Calculations on NaAgTiWO6 (R3) with MS2 yield a ΔH_mix relative to Na2TiWO6 (R3) and Ag2TiWO6 (R3) of 0.218 meV atom⁻¹.